Calculated properties

We ran r2SCAN shifted to the HSE06 gap on CsAgGeF6 in P312 and found that its n∞ is 1.42, its high-frequency dielectric constant ε∞ is 2.01, its RI at 589 nm is 1.42, its Δn (long-wavelength limit) is 0.005, its birefringence at a wavelength of 589 nm is 0.005 and its Vd is 81.
We ran r²SCAN on Co2PtSi4 in R-3m, #166 and found that its Bader volume averaged over Co sites is 12.7 Å³, its Bader volume averaged over Pt sites is 20.4 Å³ and its Bader volume averaged over Si sites is 11.8 Å³.
We ran r²SCAN on PrTa3O9 in P21/m, #11 and found that its avg. Bader charge (Pr) is 2.30 e, its avg. Bader charge (Ta) is 3.05 e and its avg. Bader charge (O) is -1.27 e.
We ran r²SCAN on the Mössbauer hyperfine parameters of 119Sn in Au3SnSb2 in I4/mmm, #139 and found that its Sn Mössbauer isomer shift with respect to CaSnO3 or SnO2 is 2.59 mm/s, its Sn quadrupole splitting is -0.80 mm/s, its principal EFG component Vzz at the Sn site is 9.68 ×10²¹ V/m² and its EFG asymmetry (Sn) is 0.00.
When La3Mg7Al4 in C2/m, #12 is calculated with r²SCAN, the absorptive part of the interband relative permittivity at 0.5 eV is 73, the absorptive part of the interband relative permittivity at 0.75 eV is 45, the absorptive part of the interband relative permittivity at 1 eV is 45, the absorptive part of the interband relative permittivity at 1.25 eV is 37, the absorptive part of the interband relative permittivity at 1.5 eV is 29 and the absorptive part of the interband relative permittivity at 2 eV is 21.
We ran r²SCAN on CaMgS2 in Cmcm and found that its Bader volume averaged over Ca sites is 12.9 Å³, its Bader volume averaged over Mg sites is 6.4 Å³ and its Bader volume averaged over S sites is 34.9 Å³.
We ran r2SCAN+rVV10 on CsAuBr2F in I4/mmm, #139 and found that its conduction-band density-of-states effective mass is 1.1 m₀, its CB effective density of states at 300 K is 3e+19 cm⁻³, its energy distance from the lowest conduction band to the next is 2.94 eV, its effective mass of a hole (m*h) is 0.099 m₀, its m*_DOS,h is 0.80 m₀ and its VB effective density of states at 300 K is 1.8e+19 cm⁻³.
We ran r2SCAN+rVV10 on C14H12CoN4O5 in C2/m, #12 and found that its distance to the convex hull is 243 meV per atom, its cohesive energy of the solid is 5.12 eV/atom and its mass density is 1.76 g/cm^3.
When Ca2MgSb2 in Cmc21, #36 is calculated with r2SCAN+rVV10, the electron effective mass along [100] is 0.14 m₀, the electron effective mass along [001] is 0.81 m₀ and the effective mass of electrons along the crystallographic b axis is 0.89 m₀.
When La2AlSn2 in C2/m, #12 is calculated with r²SCAN, the reflectance trough wavelength is 490 nm and the reflectivity at the dip is 45 %.
We ran r²SCAN on PbZrF6 in Cmme, #67 and found that its electron effective mass along [100] is 0.73 m₀ and its electron effective mass along [001] is 49 m₀.
We ran r²SCAN on Pt3Cu2 in R-3m, #166 and found that its CIE L* is 85, its redness (a*) is 1, its CIE 1976 b* coordinate is 4 and its C* (CIELAB color) is 4.
When Sc4SbTe3 in I4/mmm, #139 is calculated with r2SCAN+rVV10, the avg. Bader charge (Sc) is 1.53 e, the avg. Bader charge (Sb) is -1.76 e and the avg. Bader charge (Te) is -1.46 e.
When LaAg2CuF8 in P-1 is calculated with r2SCAN+U, the Bader volume averaged over Ag sites is 17.3 Å³, the Bader volume averaged over La sites is 17.7 Å³, the Bader volume averaged over Cu sites is 11.5 Å³ and the Bader volume averaged over F sites is 13.7 Å³.
We ran HSE06 on KLiAgBr3 in P21/m, #11 and found that its computed smallest direct band-gap energy Eg,dir is 3.89 eV and its computed Eg^SOC is 3.87 eV.
We ran r2SCAN+rVV10 shifted to the HSE06 gap on Cs3NdPm2Te6 in C2/m, #12 and found that its n∞ is 2.48, its high-frequency dielectric constant ε∞ is 6.15, its RI at 589 nm is 2.81, its Δn (long-wavelength limit) is 0.131, its birefringence at a wavelength of 589 nm is 0.258 and its lowest photon energy with direct absorption coefficient α_dir ≥ 1 μm⁻¹ is 2.61 eV.